DFT results

Crystal & System & Functional & Remark & r$_{min}$(Ir-Ir) within the cluster [Å] & d$_{min}$ to surface O [Å] & Σq_Bader over the cluster atoms [e] & sum of the Hirshfeld spin moments of the cluster atoms [μ_B] & Cluster/support interaction energy with the isolated cluster kept at its adsorbed geometry (positive for attraction) [eV] \\
\hline
2-atom Ir cluster on TiN(111), with a full layer of O in the places of the next N, and H on one O in three & most stable flat-lying geometry & r2SCAN+rVV10 & an idealized termination & 2.28 & 1.95 & -0.10 & 2.8 & 2.08 \\